Computed values

| compound | symmetry | method | theoretical direct band gap [eV] | theoretical E_g^SOC [eV] |
|---|---|---|---|---|
| Tl2Hg5Te8 | I-4m2 | HSE06 | 0.29 | 0.00 |